Computed values

- La$_{3}$Y$_{3}$In$_{3}$Mg$_{2}$Al (Imm2, #44): r²SCAN density of states within about 0.4 eV of the Fermi level 0.604 states/eV per atom
- Sc$_{8}$In$_{2}$AlGa (Imm2, #44): MS-PBEl density of states within about 0.4 eV of the Fermi level 1.097 states/eV per atom
- V$_{2}$W (P$\bar{3}$m1, #164): r²SCAN density of states within about 0.4 eV of the Fermi level 1.126 states/eV per atom
- LaAg2Si2 (Fmmm): r²SCAN density of states within about 0.4 eV of the Fermi level 0.243 states/eV per atom
- Ba4Zn4SiGePb2 (Imm2): r²SCAN+rVV10 density of states within about 0.4 eV of the Fermi level 0.329 states/eV per atom, energy of mixing from Ba2Zn2SiPb and Ba2Zn2GePb in the P-6m2 structure -0.228 meV/atom
- Mn$_{2}$NiPt$_{9}$ (P$\bar{3}$m1, #164), biaxially strained by +2.4% in the (0001) plane: v2-sregTM density of states within about 0.4 eV of the Fermi level 0.939 states/eV per atom, spin polarisation near the Fermi level -5.71 %, largest spin moment on one atom 3.793 μB
- Ba$_{2}$Au$_{4}$AlGaGe$_{2}$ (C222, #21): MS-PBEl density of states within about 0.4 eV of the Fermi level 0.447 states/eV per atom
- Al$_{2}$Sn$_{2}$Se$_{3}$S (Fmm2, #42): HSE density of states within about 0.4 eV of the Fermi level 0.238 states/eV per atom
- ordered TaAs$_{1.5}$P$_{0.5}$ (P1, #1): GAM density of states within about 0.4 eV of the Fermi level 0.159 states/eV per atom, energy of mixing from TaP2 and TaAs2 in the C2/m structure 25.22 meV/atom
- AgPt (P4/mmm), 1 + 1 superlattice: HSEsol+SOC density of states within about 0.4 eV of the Fermi level 0.469 states/eV per atom
- Ba2Sr2ZnAu (P-4m2): WC density of states within about 0.4 eV of the Fermi level 1.168 states/eV per atom, energy of mixing from Sr4ZnAu and Ba4ZnAu in the P4/mmm structure -25.97 meV/atom
- Ta$_{3}$NbAs$_{4}$S$_{4}$ (Pm, #6): HSE03 density of states within about 0.4 eV of the Fermi level 0.493 states/eV per atom
- Ta$_{8}$AlGaGe$_{2}$ (P422, #89), biaxially strained by -2.4% in the (001) plane: AM05 density of states within about 0.4 eV of the Fermi level 0.565 states/eV per atom
- Ba$_{2}$MgInZn$_{2}$Ga$_{4}$ (C222, #21): HSE density of states within about 0.4 eV of the Fermi level 0.336 states/eV per atom, shear modulus (Hill average) 37.55 GPa, Young's modulus (Hill average) 88.51 GPa, highest zone-centre vibration of the computed cell 233.8 cm⁻¹, energy of mixing from BaMgZnGa2 and BaInZnGa2 in the I-4m2 structure -11.97 meV/atom, Poisson's ratio (Hill average) 0.179
- V$_{2}$Al$_{3}$Zn$_{3}$ (C222, #21): WC density of states within about 0.4 eV of the Fermi level 0.808 states/eV per atom, largest spin moment on one atom 0.000 μB
- Fe6AlGaSi4 (I4/mmm): LDA density of states within about 0.4 eV of the Fermi level 0.634 states/eV per atom
- Mn5Fe3N2 (I4/mmm): MS-B86bl density of states within about 0.4 eV of the Fermi level 0.602 states/eV per atom, spin polarisation near the Fermi level -11.62 %, largest spin moment on one atom 3.169 μB, energy of mixing from Mn4N and Fe4N in the Pm-3m structure -70.57 meV/atom
- Ca$_{2}$NiAuIn$_{4}$ (Amm2, #38): optB88-vdW density of states within about 0.4 eV of the Fermi level 0.422 states/eV per atom
- Pt$_{3}$Ge (I4/mcm, #140): GGA-PBEsol density of states within about 0.4 eV of the Fermi level 0.372 states/eV per atom
- MnP-type PdSn: r²SCAN density of states within about 0.4 eV of the Fermi level 0.254 states/eV per atom
- Ta$_{2}$Sn$_{2}$S$_{7}$Se (P3m1, #156), under uniaxial strain of -1.5% in the [11$\bar{2}$0] direction: r²SCAN+D3(BJ) density of states within about 0.4 eV of the Fermi level 0.293 states/eV per atom, energy relative to the unstrained cell 2.032 meV/atom, uniaxial stress, positive in tension -2.115 GPa
- TiMo$_{2}$AlC$_{2}$ MAX phase: r²SCAN density of states within about 0.4 eV of the Fermi level 0.427 states/eV per atom
- ScTi$_{2}$InN (P4/mmm, #123): GGA-PBEsol density of states within about 0.4 eV of the Fermi level 0.822 states/eV per atom
- Mg$_{6}$Ga$_{3}$Si$_{2}$Ge (C2, #5), biaxially strained by -2.4% in the (001) plane: PBEsol+D3(BJ) density of states within about 0.4 eV of the Fermi level 0.218 states/eV per atom